Simulation summary

Crystal & Space group & Case & Theory & Remark & Result \\
\hline
Ba$_{2}$TaMoO$_{6}$ & No. 166 & - & DFT-r2SCAN & - & crystallographic density D$_{x}$ 7.79 g/cc; signed distance to the hull of all other phases (positive above) 8 meV per atom; cohesive energy 6.44 eV per atom \\
KPdCrF$_{6}$ & No. 146 & - & r²SCAN+U & - & mean atomic volume 14.8 Å³ per atom \\
Ba$_{2}$MgN$_{2}$ & No. 72 & - & DFT-r2SCAN & - & crystallographic density D$_{x}$ 5.58 g/cc; cohesive energy 3.66 eV per atom \\
ZnGe$_{2}$P$_{2}$ & No. 141 & - & DFT-r2SCAN & - & magnetic moment 0.00 μ_B/atom \\
K$_{8}$Pb & No. 139 & - & DFT-r2SCAN & - & crystallographic density D$_{x}$ 1.55 g/cc; signed distance to the hull of all other phases (positive above) 56 meV per atom; cohesive energy 1.09 eV per atom; N(E$_{F}$) 0.42 per eV per atom \\
Eu3Ge5 & Cmcm & - & DFT-PBE & - & magnetic moment 0.00 μ_B/atom \\
BiF3 & R-3c & - & r²SCAN+rVV10 & - & calculated bandgap energy 3.88 eV \\
As$_{4}$S$_{7}$ & No. 2 & - & r²SCAN+D4 & - & magnetic moment 0.00 μ_B/atom \\
Hf$_{5}$GaTe$_{2}$ & No. 140 & - & DFT-PBE & - & E$_{f}$ -0.44 eV per atom \\
Sr2ScOsO6 & P21/m & - & DFT-r2SCAN & - & crystallographic density D$_{x}$ 6.58 g/cc; cohesive energy 6.03 eV per atom \\
potassium hexachloroniobate(V) (KNbCl$_{6}$) & No. 149 & - & r²SCAN+rVV10 & - & mean atomic volume 30.0 Å³ per atom \\
CuFeO(AsO$_{4}$) & No. 62 & - & DFT-r2SCAN & - & mean atomic volume 11.8 Å³ per atom \\
Cs$_{2}$TeF$_{6}$ & No. 225 & - & DFT-PBE & - & crystallographic density D$_{x}$ 3.82 g/cc; signed distance to the hull of all other phases (positive above) 11 meV per atom; cohesive energy 3.66 eV per atom \\
Fe$_{3}$Co$_{4}$Si & No. 129 & - & DFT-r2SCAN & - & mean atomic volume 11.2 Å³ per atom \\
RbYbBr$_{3}$ & No. 62 & - & r²SCAN+rVV10 & - & magnetic moment 0.00 μ_B/atom \\
GaSBr & P63 & - & DFT-PBE & - & magnetic moment 0.00 μ_B/atom \\
AuGa$_{2}$Te$_{4}$ & No. 87 & - & DFT-r2SCAN & - & shear modulus 15 GPa; modulus of elasticity 38 GPa \\
MgS2O7 & C2 & - & DFT-HSE06 & - & mean atomic volume 12.1 Å³ per atom \\
TlAgHgO$_{2}$ & No. 15 & spin-restricted & r²SCAN+rVV10 & - & incompressibility 36 GPa \\
Ca$_{2}$BrCl$_{3}$ & No. 5 & - & r²SCAN+rVV10 & - & crystallographic density D$_{x}$ 2.71 g/cc; cohesive energy 4.29 eV per atom \\
SrCaTb$_{3}$Si$_{3}$ & No. 162 & - & DFT-r2SCAN & 4f moments left out & magnetic moment 0.11 μ_B/atom \\
Bi2O2(TeO3) & P21 & - & r²SCAN+D3 & - & E$_{f}$ -1.28 eV per atom \\
Rb$_{2}$Mn$_{4}$S$_{5}$ & No. 12 & - & DFT-PBE & - & mean atomic volume 25.8 Å³ per atom \\
Ni$_{3}$Fe$_{2}$Te$_{2}$O$_{12}$ & No. 146 & - & DFT-r2SCAN & - & calculated bandgap energy 0.84 eV \\